Calculated properties

| crystal | symmetry | case | method | remark | WF [eV] | expt. |
|---|---|---|---|---|---|---|
| Ni$_2$GeSi | P2$_1$/m | (001) surface plane, thickness t = 11.3 Å | DFT (PBEsol) | - | 4.48 | - |
| HfZr$_2$TiN$_2$ | Amm2 | (010) surface plane, thickness t = 11.5 Å | vdW-DF-C09 | - | 2.75 | - |
| TaAsP | C2/m | (100) surface plane, thickness t = 8.0 Å | DFT (PBE) | - | 5.04 | - |
| metallic silver | - | (001) surface plane, thickness t = 10.1 Å | DFT (PBE) | - | 4.27 | work function 4.64 eV (fcc, single crystal, (001) face) |
| YCuAs$_2$ | P4/nmm | (100) surface plane, thickness t = 7.7 Å | DFT (PBEsol) | - | 4.04 | - |
| trigonal tellurium | P3$_1$21 | (0001) surface plane, thickness t = 9.9 Å | r2SCAN meta-GGA | - | 4.66 | Te (P3121): work function 4.7 eV (contact potential) |
| rock-salt YSb | Fm-3m | (110) surface, 8.7 Å film | optB88-vdW | - | 3.85 | - |
| rutile tungsten(IV) oxide | - | (100) surface plane, thickness t = 5.0 Å | DFT (PBEsol) | - | 6.04 | WO2 (P21/c): work function 4.95 eV |
| cubic trisodium bismuthide | - | (110) surface plane, thickness t = 10.7 Å | rev-vdW-DF2 | - | 3.42 | - |
| NiMoP$_2$ | P6$_3$/mmc | (11$\bar{2}$0) surface plane, thickness t = 6.6 Å | DFT (PBEsol) | - | 4.86 | - |
| δ-AuSn | P6$_3$/mmc | (10$\bar{1}$0) surface plane, thickness t = 15.3 Å | r2SCAN meta-GGA | - | 4.31 | - |
| WVSe$_2$S$_2$ | - | nanosheet | DFT (PBEsol) | doubtful | 5.63 | - |
| InAuPdSn | P3m1 | (11$\bar{2}$0) surface plane, thickness t = 8.4 Å | r2SCAN meta-GGA | - | 4.40 | - |
| CoNiSi$_4$ | P4/mmm | (101) surface plane, thickness t = 9.2 Å | revPBE | - | 4.89 | - |
| HfSnSe$_4$ | - | nanosheet | DFT (PBEsol) | - | 5.83 | - |
| Ti$_2$VCN$_2$ | P$\bar{3}$m1 | (10$\bar{1}$0) surface plane, thickness t = 10.4 Å | DFT (PBE) | doubtful | 3.77 | - |
| Pt2GeSi | Pmma | (100) surface, 9.8 Å film | DFT (PBEsol) | doubtful | 4.91 | - |
| WMoSi$_4$ | Imma | (110) surface plane, thickness t = 7.8 Å | DFT-LDA | - | 5.03 | - |
| NbRuAl$_2$ | I$\bar{4}$m2 | (100) surface plane, thickness t = 7.9 Å | DFT (PBE) | - | 4.35 | - |
| Ni4GeSi | - | (010) film, about 10 Å thick (on the ordered crystal's own axes) | DFT-LDA | - | 4.88 | - |
| L11 PtPd | - | (11$\bar{2}$0) surface plane, thickness t = 5.5 Å | revPBE | - | 5.11 | - |
| VMoN$_2$ | P$\bar{6}$m2 | (11$\bar{2}$0) surface plane, thickness t = 4.2 Å | DFT-LDA | - | 4.42 | - |
| TiMoSi$_2$ | Pmn2$_1$ | (100) surface plane, thickness t = 5.9 Å | DFT (PBEsol) | - | 4.49 | - |
| NbW$_2$Si$_6$ | C2/m | (100) surface plane, thickness t = 16.0 Å | DFT (PBE) | - | 4.33 | - |